Computed values

Task: estimate the r2SCAN+rVV10 result for N_2O≡Si dangling bond near the Si(001)/Si2N2O interface (3.4 Å into the amorphous Si2N2O from interface 2, total charge 0, reaction: Si• + HF → Si-F + H) (remark: one path at one site in one model; the released atom ends up bonded, not free; an end point may not be fully relaxed; the climb out of an intermediate well exceeds this barrier; more than one step, with one saddle converged; the reactants have a lower arrangement; not checked against measurements).
Answer: Ea,fwd 0.93 eV

Q: What does RPBE give for a regular Si-O bond near the Hf0.5Zr0.5O2(100) (orthorhombic)/SiO2 (amorphous) interface (0.6 Å into the amorphous SiO2 from interface 1, total charge 0, reaction: among the atoms of Si-O + NH3, a step that breaks Hf-O, Hf-O and N-H and forms Hf-O and O-H) (remark: one path at one site in one model; a more direct path may be much lower; not checked against measurements)?
A: The Ea,fwd is 2.79 eV and the reverse barrier is 0.24 eV.

Task: estimate the DFT-HSE06 result for a Si dangling bond (backed by three Si, a model of the Pb1 centre) near the interface of SiO2 on Si(001) (model 2) (1.1 Å into the Si from interface 2, total charge 0, reaction: Si• + HF → Si-F + H) (remark: one path at one site in one model; the released atom ends up bonded, not free; an end point may not be fully relaxed; not checked against measurements).
Answer: Ea,fwd 1.32 eV

Task: estimate the HISS result for an O vacancy near the interface of HfO2/SiO2 on Si0.75Ge0.25(001) strained to Si (2.6 Å into the amorphous SiO2 from interface 1, the upper (001) face of Si0.75Ge0.25 against SiO2, total charge 0, reaction: among the atoms of Si-Si + HF, a step that breaks F-H and forms Hf-O, O-Hf, Si-H and Si-F) (remark: one path at one site in one model; a more direct path may be much lower; the reactants have a lower arrangement; not checked against measurements).
Answer: Ea,fwd 0.86 eV

Q: What does HISS give for a dangling bond on a Ge atom bound to three Si atoms in the vicinity of the unstrained Si0.75Ge0.25(001)–SiO2 interface (0.5 Å into the Si0.75Ge0.25 from interface 2, total charge 0, reaction: Ge• + HF → Ge-F + H) (remark: one path at one site in one model; not checked against measurements)?
A: The Ea,fwd is 2.22 eV, the reverse barrier is 0.66 eV and the energy of the final state relative to the initial state is 1.57 eV.

Q: What does DFT-HSE06 give for near-interface Si dangling bond (back bonds: 2 Si, 1 O) in Al2O3 on Si(001) (0.6 Å into the Si from interface 2, the lower (001) face of Si against Al2O3, total charge 0, reaction: Si-F + H2O → Si-OH + HF) (remark: one path at one site in one model; an end point may not be fully relaxed; not checked against measurements)?
A: The Ea,fwd is 1.97 eV.

Q: What does RPBE give for host Si-O bond close to the interface of an amorphous Al2O3 film on amorphous SiO2 (0.4 Å into the amorphous Al2O3 from interface 1, total charge 0, reaction: Si-O + HF → Si-F + H-O) (remark: one path at one site in one model; an end point may not be fully relaxed; not checked against measurements)?
A: The Ea,fwd is 1.76 eV, the reverse barrier is 0.65 eV and the energy of the final state relative to the initial state is 1.11 eV.

Task: estimate the DFT-HSE06 result for vacant O site near the junction of HfSiO4 with the (001) surface of Si (0.4 Å into the amorphous HfSiO4 from interface 1, the upper (001) face of Si against HfSiO4, total charge 0, reaction: the O vacancy + H2 → 2 H on its cations) (remark: one path at one site in one model; not checked against measurements).
Answer: Ea,fwd 0.88 eV, reverse barrier 1.04 eV and energy of the final state relative to the initial state -0.16 eV

Q: What does r2SCAN+rVV10 give for an intact Hf-O bond near the interface of m-HfO2(001) on amorphous SiO2 (0.1 Å into the monoclinic HfO2 from interface 2, total charge 0, reaction: among the atoms of Hf-O + H2, a step that breaks Si-O and H-H and forms Si-H, Si-O and O-H) (remark: one path at one site in one model; a more direct path may be much lower; not checked against measurements)?
A: The Ea,fwd is 2.19 eV and the reverse barrier is 0.79 eV.

Q: What does HISS give for a Ge DB backed by three O atoms near the Ge(001)/GeO2 interface (3.7 Å into the amorphous GeO2 from interface 2, total charge 0, reaction: Ge-H + NH3 → Ge-NH2 + H2) (remark: one path at one site in one model; the bonds that change differ from those named; not checked against measurements)?
A: The Ea,fwd is 1.33 eV.

Q: What does DFT-HSE06 give for an N dangling bond (backed by two Ga and one Al) near the interface of Si3N4 on the polar faces of Al0.25Ga0.75N (0.9 Å into the Al0.25Ga0.75N from interface 2, the N face, (000-1), of Al0.25Ga0.75N against Si3N4, total charge +1, reaction: N-H + H on an anion → bare N + H2) (remark: one path at one site in one model; a lower spin state wasn't relaxed; not checked against measurements)?
A: The Ea,fwd is 5.95 eV.

Task: estimate the HISS result for a Si dangling bond (backed by two Si and one Ge) near the interface of HfO2/SiO2 on Si0.5Ge0.5(001) strained to Si (0.6 Å into the Si0.5Ge0.5 from interface 4, the lower (001) face of Si0.5Ge0.5 against SiO2, total charge +1, reaction: Si-H + H in a bond of the channel → bare Si + H2) (remark: one path at one site in one model; the same calculation in HSE06 missed its lab check).
Answer: Ea,fwd 0.86 eV, reverse barrier 0.34 eV and energy of the final state relative to the initial state 0.51 eV

Task: estimate the DFT-r2SCAN result for As_2O≡Ga• near Al2O3 on cation-terminated In0.5Ga0.5As(001) (0.5 Å into the In0.5Ga0.5As from interface 2, the lower cation-terminated (001) face of In0.5Ga0.5As against Al2O3, total charge -1, reaction: Ga-H → H in one of that atom's back bonds) (remark: one path at one site in one model; the bonds that change differ from those named; not checked against measurements).
Answer: Ea,fwd 1.26 eV, reverse barrier 0.42 eV and energy of the final state relative to the initial state 0.85 eV

Q: What does HISS give for near-interface Ge dangling bond (back bonds: 2 Ge, 1 O) in HfO2 on Ge(001) (0.4 Å into the Ge from interface 2, the lower (001) face of Ge against HfO2, total charge 0, reaction: Ge-H → bare Ge + H on a nearby anion) (remark: one path at one site in one model; not checked against measurements)?
A: The Ea,fwd is 0.32 eV, the reverse barrier is 1.14 eV and the energy of the final state relative to the initial state is -0.81 eV.

Q: What does DFT-r2SCAN give for Al2O3/Al0.25Ga0.75N(0001) interface with a nearby oxygen vacancy (1.1 Å into the amorphous Al2O3 from interface 2, the N face, (000-1), of Al0.25Ga0.75N against Al2O3, total charge +2, reaction: among the atoms of H in the O vacancy + H on a nearby anion, a step that breaks Al-O, Al-O, O-Al and O-H and forms O-H) (remark: one path at one site in one model; a more direct path may be much lower; not checked against measurements)?
A: The Ea,fwd is 1.62 eV and the reverse barrier is 1.97 eV.

Task: estimate the HISS result for a Si dangling bond (backed by two Si and one Ge, a centre of the Pb family) near the interface of SiO2 on Si0.5Ge0.5(001) coherently strained to Si (0.9 Å into the Si0.5Ge0.5 from interface 1, total charge 0, reaction: Si• + HF → Si-F + H) (remark: one path at one site in one model; the released atom ends up bonded, not free; an end point may not be fully relaxed; more than one step, with one saddle converged; not checked against measurements).
Answer: Ea,fwd 1.52 eV